Zr2SSe2Te (P3m1) was studied in HSE06+D3(BJ), where its mean density of states in a window of roughly ±0.2 eV centred on EF equals 0.151 states/eV per atom, its arithmetic mean of the Voigt and Reuss shear moduli equals 28.99 GPa, its E_Hill equals 70.31 GPa, its elastic stiffness coefficient c11 equals 109.0 GPa, its elastic stiffness coefficient c12 equals 19.57 GPa and its elastic stiffness coefficient c13 equals 15.78 GPa.
Within PBEsol, TiMoRu3Ir3 (P4mm) is found to have a mean density of states in a window of roughly ±0.2 eV centred on EF of 0.806 states/eV per atom, an arithmetic mean of the Voigt and Reuss shear moduli of 171.7 GPa, an E_Hill of 437.0 GPa, an elastic stiffness coefficient c11 of 468.9 GPa, an elastic stiffness coefficient c12 of 253.2 GPa and an elastic stiffness coefficient c13 of 244.1 GPa.
TaRu2Cu (Fm-3m) (same cell size and shape as TaRu2Al) was studied in PBEsol, where its mean density of states in a window of roughly ±0.2 eV centred on EF equals 1.310 states/eV per atom, its Fermi velocity averaged over the Fermi surface equals 2.932 10⁵ m/s, its direction-averaged Drude plasma frequency equals 5.330 eV and its ρ × λ (directional average) equals 6.413 10⁻¹⁶ Ω m².
Mg3Cu2Tl (P4/mmm) was studied in PBEsol, where its mean density of states in a window of roughly ±0.2 eV centred on EF equals 0.284 states/eV per atom.
CaYB2O6 (R-3) was studied in HSE06 (remark: doubtful: the average over energy may be far from the value at the Fermi level itself, and can even change the other way), where its mean density of states in a window of roughly ±0.2 eV centred on EF equals 0.535 states/eV per atom.
TiWZn4 (F-43m) was studied in r2SCAN-L, where its mean density of states in a window of roughly ±0.2 eV centred on EF equals 0.462 states/eV per atom.
Within r2SCAN, Y3Ru2In (P4/mmm) (ε_biax = +1% in the (110) plane) is found to have a mean density of states in a window of roughly ±0.2 eV centred on EF of 0.508 states/eV per atom, an E_strained − E_unstrained of 1.721 meV/atom and a ⟨σ∥⟩ (tension positive) of 1.243 GPa.
Within LAK, cubic titanium trialuminide (ε_biax = -0.5% in the (001) plane) is found to have a mean density of states in a window of roughly ±0.2 eV centred on EF of 0.539 states/eV per atom, a Fermi velocity averaged over the Fermi surface of 5.512 10⁵ m/s, an E_strained − E_unstrained of 2.182 meV/atom and a ⟨σ∥⟩ (tension positive) of -1.372 GPa.
IrRuCu2Al4 (Cmm2) was studied in PBEsol, where its mean density of states in a window of roughly ±0.2 eV centred on EF equals 0.332 states/eV per atom, its arithmetic mean of the Voigt and Reuss shear moduli equals 89.67 GPa, its E_Hill equals 231.1 GPa, its polycrystalline Poisson's ratio ν (Hill average) equals 0.288, its vL (polycrystal) equals 6.017 km s⁻¹ and its S-wave velocity of the polycrystalline material equals 3.281 km s⁻¹.
Within LDA, TiVMo2O6 (R3) (+3.6% biaxial strain in the (0001) plane) (remark: doubtful) is found to have a mean density of states in a window of roughly ±0.2 eV centred on EF of 0.767 states/eV per atom, a spin polarisation near the Fermi level of -5.12 % and a largest single-site spin moment (m_max) of 1.071 μB.
AgIn2Sn (Cm) was studied in HSE06 (remark: doubtful), where its mean density of states in a window of roughly ±0.2 eV centred on EF equals 0.423 states/eV per atom.
Ru2Rh (C2/c) (on the lattice of Ru2Ni) was studied in r2SCAN, where its mean density of states in a window of roughly ±0.2 eV centred on EF equals 0.753 states/eV per atom and its ρ × λ (directional average) equals 6.471 10⁻¹⁶ Ω m².
Within mBEEF, Ti3Sn (Pmmn) (same cell size and shape as Ti3Al) is found to have a mean density of states in a window of roughly ±0.2 eV centred on EF of 0.978 states/eV per atom.
V3Mo2 (R-3m) (uniaxially strained by -1.5% along [0001]) was studied in r2SCAN, where its mean density of states in a window of roughly ±0.2 eV centred on EF equals 0.910 states/eV per atom, its E_strained − E_unstrained equals 1.618 meV/atom and its longitudinal stress in uniaxial tension (+) or compression (−) equals -1.860 GPa.
Within rVV10, NbF4 (I4/mmm) (+2% uniaxial strain along [100], other dimensions held) is found to have a mean density of states in a window of roughly ±0.2 eV centred on EF of 0.616 states/eV per atom, an E_strained − E_unstrained of 4.146 meV/atom and a longitudinal stress in uniaxial tension (+) or compression (−) of 4.954 GPa.
LuCoSi (P4/nmm) was studied in HISS, where its mean density of states in a window of roughly ±0.2 eV centred on EF equals 0.264 states/eV per atom.
Within WC, TiAlC (P4/nmm) is found to have a mean density of states in a window of roughly ±0.2 eV centred on EF of 0.487 states/eV per atom.
Within r2SCAN+SOC, WAlO4 (Cmmm) (ε_biax = +1% in the (001) plane) is found to have a mean density of states in a window of roughly ±0.2 eV centred on EF of 0.171 states/eV per atom.
Within HSE06, CaCo2Si2 (I4/mmm) (uniaxial strain ∥ [110]: +3%, transverse dimensions constant) is found to have a mean density of states in a window of roughly ±0.2 eV centred on EF of 0.222 states/eV per atom, an E_strained − E_unstrained of 11.19 meV/atom and a longitudinal stress in uniaxial tension (+) or compression (−) of 7.880 GPa.
Within r2SCAN-L, Hf2ZrCN2 (I4/mmm) is found to have a mean density of states in a window of roughly ±0.2 eV centred on EF of 0.238 states/eV per atom.
Within PBEsol, HfV3P2 (I4mm) (+0.75% biaxial strain in the (110) plane) is found to have a mean density of states in a window of roughly ±0.2 eV centred on EF of 0.816 states/eV per atom, an E_strained − E_unstrained of 2.278 meV/atom and a ⟨σ∥⟩ (tension positive) of 3.451 GPa.
Within r2SCAN, IrSnTe4 (C2/m) (uniaxially strained by +4.5% along [001]) is found to have a mean density of states in a window of roughly ±0.2 eV centred on EF of 0.431 states/eV per atom, an E_strained − E_unstrained of 15.40 meV/atom and a longitudinal stress in uniaxial tension (+) or compression (−) of 3.837 GPa.
Within PBEsol, Ga3NPSb (P3m1) is found to have a mean density of states in a window of roughly ±0.2 eV centred on EF of 0.178 states/eV per atom.
LaScNi2Sn2 (P-3m1) (+1.5% shear, axes [11-20] and [0001]) was studied in HSE06, where its mean density of states in a window of roughly ±0.2 eV centred on EF equals 0.317 states/eV per atom, its E_strained − E_unstrained equals 0.691 meV/atom and its shear stress component equals 0.719 GPa.